1. hydroxylated monoclinic HfO2(001), with 7.6 bridging OH per nm², surface Hf atom (bonded to 6 O, and to F of the adsorbate; 0.9 Å below the adsorbate-free surface's top heavy atom; one of 2 alike) beside reacted F2 (split into 2 × F (on Hf)), coverage 0.95 per nm²: r²SCAN+rVV10 (remark: other products may be lower) shortest bond length Hf-O 2.00 Å, longest bond length Hf-O 2.39 Å, bond length Hf-F (to the adsorbate) 1.96 Å